{"compound": "C4H4N4O2Zn", "space_group": "#14", "system": "(10-2) face, H-terminated, with O beneath", "method": "r2SCAN+rVV10", "calculated Eg(surface) [eV]": 4.51}